DFT results

We ran r²SCAN on r²SCAN+rVV10 geometries on a surface Ti atom (bonded to 8 Si, and to 2 F and W of the adsorbate; 0.2 Å above the adsorbate-free surface's top heavy atom) beside intact adsorbed WF6 on clean C54 TiSi2(001) surface (areal coverage of 0.64 per square nanometer) (remark: the thin slab distorts; the surface is metastable, as it has a lower form; at best metastable, as a reacted form is lower) and found that its ground-state QTAIM charge of Ti is 1.51 e and its Bader charge on Ti in the core-hole state, including the charge of the hole is 1.12 e.